First-principles data

X2-Lu2SiO5 (C2/c); r²SCAN; magnetization M 0.00 μB per atom
Ca3MgIr4Ge12 (Pm-3n); r²SCAN; magnetization M 0.00 μB per atom
CdGe2I2Br4 (P-3m1); r2SCAN+D4; magnetization M 0.00 μB per atom
CsGd3Cu2O6 (R-3m, no. 166); r2SCAN+U+rVV10; magnetization M 0.00 μB per atom
Ag2ScIn2TaS8 (P2221, no. 17); r2SCAN+rVV10; magnetization M 0.00 μB per atom
La3CdP3Te (R3m, no. 160); r²SCAN; magnetization M 0.00 μB per atom
NbNF2 (P3121, no. 152); PBEsol; magnetization M 0.00 μB per atom
Ti11Mo5N15 (P3m1, no. 156); r²SCAN; magnetization M 0.00 μB per atom
Li7TlAg32F40 (P4, no. 75); r²SCAN; magnetization M 0.00 μB per atom
Zn2GaPN4 (Pm, no. 6); r²SCAN; magnetization M 0.00 μB per atom
YHf6Pt7Ge7 (R3, no. 146); r²SCAN; magnetization M 0.00 μB per atom
Rb2PdTe2 (Immm); r2SCAN+rVV10; magnetization M 0.00 μB per atom
KCa4Hg2GaC16 (P-3m1, no. 164); r2SCAN+rVV10; magnetization M 0.00 μB per atom
Lu7HfW11SbO48 (P1, no. 1); r²SCAN; magnetization M 0.00 μB per atom
Zr3Nb2MnGe3 (Pmmn); r²SCAN; magnetization M 0.00 μB per atom
Ba2HgO3 (R-3m); r²SCAN; magnetization M 0.00 μB per atom